hexagonal niobium nitride (NbN) in No. 187, cobalt diffusion by exchange with a vacancy, on Nb's site, paired with a vacancy of Nb by HSE06 on r2SCAN geometries (remark: a hybrid on so coarse a k-mesh is unreliable in a metal) => magnetic moment of the cobalt atom in the minimum-energy configuration 1.99 μB